First-principles data

When Mg$_{3}$N$_{6}$Sc$_{2}$U (C2/m, no. 12) is calculated with r2SCAN, the nearest neighbours (U–N) is 2.17 Å, the nearest neighbours (Sc–N) is 2.23 Å and the nearest neighbours (Mg–N) is 2.27 Å.
We ran r2SCAN on Ca$_{3}$CuGe$_{2}$In$_{3}$ (P-62m, no. 189) and found that its nearest neighbours (Cu–In) is 2.83 Å, its nearest neighbours (In–Ge) is 2.84 Å and its nearest neighbours (Ca–Cu) is 3.06 Å.
We ran r2SCAN+U on Cr2SiO6 (Pnnm) and found that its nearest neighbours (Si–O) is 1.73 Å and its nearest neighbours (Cr–O) is 1.87 Å.
When CrRu$_{5}$Ta$_{6}$ (Cmmm, no. 65) is calculated with r2SCAN, the nearest neighbours (Ta–Cr) is 2.66 Å and the nearest neighbours (Ta–Ru) is 2.69 Å.
We ran r2SCAN on La2YMg (I4/mmm) and found that its nearest neighbours (Y–Mg) is 3.36 Å, its nearest neighbours (La–Mg) is 3.39 Å and its nearest neighbours (La–La) is 3.73 Å.
When LaS$_{4}$Sn$_{2}$ (Cmcm, no. 63) is calculated with r2SCAN+rVV10, the nearest neighbours (Sn–S) is 2.70 Å and the nearest neighbours (La–S) is 2.85 Å.
We ran r2SCAN on C$_{2}$NaO$_{6}$Zn (R-3, no. 148) and found that its nearest neighbours (C–O) is 1.28 Å, its nearest neighbours (Zn–O) is 2.08 Å and its nearest neighbours (Na–O) is 2.37 Å.
When BiO$_{4}$Rb$_{2}$Sb (C2, no. 5) is calculated with r2SCAN, the nearest neighbours (Sb–O) is 1.96 Å, the nearest neighbours (Bi–O) is 2.09 Å and the nearest neighbours (Rb–O) is 2.82 Å.